According to r2SCAN+rVV10, Hg1 Li2 Se4 Si1 (space group I-42m) has a K_0 of 40 GPa. At the r2SCAN, at 300 K with vibrations level, As2 Mg1 O6 (space group P-31m) shows a r2SCAN volume at 300 K including vibrational effects of 10.09 A^3/atom.